1. Sc3Pd2Cu (space group P-3m1), (10-10) surface, 8.0 Å film: PBEsol surface formation energy 1.52 J m⁻²
2. HfIrPtNi (space group Pmmm), Ga substituting for Pt, 1 in 8: r²SCAN a-axis lattice constant 3.839 Å, b 3.844 Å, cell parameter along the c axis 4.003 Å, avg. dopant–NN distance (12 neighbors) 2.747 Å, lattice volume change on a per-atom basis -0.239 %